We ran rVV10 on ZrSn2S6 [R-3] and found that its theoretical lowest direct band-gap energy E_dir is 0.600 eV.

When Cd3ZnSeTe3 [Pmm2] is calculated with r2SCAN, the hole conductivity effective mass (directional harmonic mean) is 0.222 mₑ.

When Ta5Mo [Cmmm] is calculated with PBEsol, the bulk modulus K is 218 GPa.

When TiRuAuPt [Pmmm] is calculated with PBEsol, the bulk modulus K is 245 GPa.

When LiAg2SbS4 [I-4] (-1% strain applied along the [110] axis) is calculated with PBEsol, the E(ε) − E(0) is 0.328 meV atom⁻¹ and the uniaxial normal stress (compression negative) is -0.466 GPa.

Measurements on unstrained Zn2GeO4 (R-3) find a band gap of 4.9 eV (300 K). We ran HSE06 on zinc germanate [I-42m] (keeping the Zn2SiO4 lattice) and found that its theoretical Eg is 4.1 eV.

When NaLiTe [F-43m] is calculated with AK13, the average ε∞ is 3.536, the static refractive index n(0) averaged over directions is 1.880 and the extraordinary minus ordinary refractive index is 0.000.

When Ag2Ga2TeSe3 [C2] is calculated with evGW0@r2SCAN, the theoretical Eg is 1.3 eV.

When Ni2Fe3 [Immm] is calculated with HSE06 (remark: doubtful: it relaxed to a cell whose proportions differ from the given one's by over 8%), the ΔEf is -0.1 eV atom⁻¹.

When Pt8Ni2ZnHg [I4/mmm] is calculated with SevenNet-0 (machine-learned potential), the bulk modulus K is 168 GPa.

We ran HSE06 on ordered Si0.25Ge0.75O2 [P-4] ((001)-plane biaxial strain: -2.4%) and found that its theoretical Eg is 6.2 eV.

When half-Heusler TiIrAs (at a pressure of 2 GPa) is calculated with HSE06, the lowest zone-centre optic mode frequency (negative when imaginary) is 215.7 cm⁻¹.

When WSTe [R3m] (at a pressure of 4.5 GPa) is calculated with HSE06+D3(BJ), the theoretical Eg is 0.8 eV.

We ran r2SCAN50 on Cu6SnWSe4S4 [Imm2] and found that its theoretical Eg is 4.3 eV.

When Na2Sn2O5 [C2/m] is calculated with PBEsol, the electron band mass is 0.30 mₑ.

We ran PBEsol on Ru2Cu3 [I4/mmm] and found that its ΔEf is 0.3 eV atom⁻¹.

When BaCd2O3 [P-3m1] is calculated with r2SCAN (remark: without LO-TO splitting), the highest-frequency Γ mode without LO–TO splitting is 449 cm⁻¹.

We ran HISS on LiMgCuSn [F-43m] and found that its lowest zone-centre optic mode frequency (negative when imaginary) is 129.7 cm⁻¹.

When Ta4Nb4MnFe [Cmmm] (+0.8% uniaxial strain along [010]) is calculated with MACE-MPA-0 (machine-learned potential), the lowest zone-centre optic mode frequency (negative when imaginary) is 68.78 cm⁻¹.

We ran SevenNet-l3i5 (machine-learned potential) on ZrTa3Si4Te4 [I4mm] (remark: doubtful: it includes the strain energy of another functional's geometry) and found that its ΔE_mix vs. P4/nmm TaSiTe and P4/nmm ZrSiTe is 12.72 meV atom⁻¹.

We ran SOGGA11 on AlBN2 [R3m] ((0001)-plane biaxial strain: +2%) and found that its theoretical lowest direct band-gap energy E_dir is 3.837 eV.

When BaAg2SiS2Te2 [C2] ((001) in-plane biaxial strain of +2.4%, no out-of-plane cell relaxation) is calculated with PBEsol, the E(ε) − E(0) is 5.734 meV atom⁻¹ and the average in-plane normal stress (+ tensile, − compressive) is 1.417 GPa.

When Cu2CdSnS2Se2 [C2] is calculated with SOGGA, the lowest zone-centre optic mode frequency (negative when imaginary) is 48.19 cm⁻¹.

We ran LAK on Li3Nb2BiO9 [P-3m1] and found that its electron band mass is 0.38 mₑ.

We ran HSE06 on BaHOAt [C2/m] and found that its mean atomic volume is 29 Å^3/atom.

When Ca2ZnO3 [Immm] (keeping the Sr2ZnO3 lattice) is calculated with PBEsol, the lowest zone-centre optic mode frequency (negative when imaginary) is -169.0 cm⁻¹.

We ran PBEsol on CuAgZnSiSe4 [I-4] and found that its mean atomic volume is 22 Å^3/atom.

When Pb4S3O5 [P1] is calculated with PBEsol, the density of states within about 0.4 eV of the Fermi energy is 0.368 states/eV per atom.

When SmNi2P2 [Fmmm] is calculated with MS0 (remark: doubtful: the run may have ended in a false, metastable or unconverged electronic or spin state), the net spin moment is 0.2 Bohr magnetons per atom.

We ran PBEsol on Sc2ZnGeN4 [I-4] and found that its lowest zone-centre optic mode frequency (negative when imaginary) is 172.0 cm⁻¹.

We ran PBEsol on La6Cu3Ni [Amm2] (-0.5% strain applied along the [010] axis) (remark: without LO-TO splitting) and found that its highest-frequency Γ mode without LO–TO splitting is 127 cm⁻¹.

We ran HSE06 on Be2Sn2BiSb3 [C2] and found that its theoretical lowest direct band-gap energy E_dir is 0.702 eV.